Calculated properties

crystal, space group, method, remark, result
ordered Ba0.5Sr0.5S, R-3m, DD-r²SCANH with spin-orbit coupling, -, computed band gap 3.96 eV
KThSe4, Pmmm, "r²SCAN+rVV10, for the best-conducting or the mean polarisation", -, photon energy at which transitions between bands give an ε2 of 1 for the best-conducting or the mean polarisation 1.47 eV; energy of the lowest plasmon for the best-conducting or the mean polarisation 4.13 eV
Cd2ZrF8·6H2O, C2/c, DFT (r2SCAN), -, electronic permittivity 2.34
K2NaAlF6, Fm-3m, r²SCAN+rVV10, -, formation energy -3.52 eV/atom
BaAu2H, P-6m2, "phonons alone in r²SCAN, at 300 K", -, mean free path of electrons at 300 K 17.6 nm
Ta2ZnC, P63/mmc, DFT (r2SCAN), -, magnetic moment 0.00 μB/atom
K2ZrAs2O6, R-3m, DFT (r2SCAN), without LO-TO splitting, highest zone-center phonon 767 cm-1
NiF3, R-3, r²SCAN+U, -, volume 10.7 Å³/atom